Compound, Space group, System, Method, Remark, Result
TaC, Fm-3m, "free-standing 0.42 nm diameter [110] nanowire, 4 atoms per repeat, as Ta2C2", PBEsol on rescaled r2SCAN geometries, not checked against measurements, E − E_bulk per atom at 0 K 2.390 eV/atom; excess energy normalized by the nominal surface area at 0 K 3.68 J/m2
TaSi2, P6222, "free-standing 1.61 nm thick (10-10) film, 23 atomic layers, both faces Si-terminated and cut 0.66 Å above the next Si layer", r2SCAN, not checked against measurements, "energy per atom relative to the bulk crystal at 0 K (excess atoms referenced to diamond-structure Si) 0.231 eV/atom; excess energy normalized by nominal surface area (T = 0 K, extra atoms referred to diamond-phase Si) 2.06 J/m2"
TaN, P-6m2, "free-standing 3.05 nm thick (10-10) film, 24 atomic layers, unlike faces with the top one Ta-terminated", PBEsol on rescaled r2SCAN geometries, not checked against measurements, E − E_bulk per atom at 0 K 0.133 eV/atom; excess energy normalized by the nominal surface area at 0 K 3.04 J/m2
TiSi2, Cmcm, "isolated 4.28 nm thick (010) slab, atomic layers: 31, termination: Si on Ti (both surfaces), as-cut outer layer spacing: 1.99 Å", PBEsol on rescaled r2SCAN geometries, not checked against measurements, "energy per atom relative to the bulk crystal at 0 K (excess atoms referenced to diamond-structure Si) 0.070 eV/atom; excess energy normalized by nominal surface area (T = 0 K, extra atoms referred to diamond-phase Si) 1.72 J/m2"